| crystal | symmetry | theory | theoretical min. direct gap [eV] | density [g/cm³] | energy relative to competing phases [meV/atom] | expt. |
|---|---|---|---|---|---|---|
| Cu₂SiSe₃ | Cmc2₁, no. 36 | HSEsol | 1.86 | 5.34 | -20 | Cu2SiSe3 (β, monoclinic, Cc): density 5.237 g/cm³ (X-ray density) |
| Y₄Ge₂BrCl₃ | Pm, no. 6 | HSEsol | 0.46 | 4.13 | 0 | - |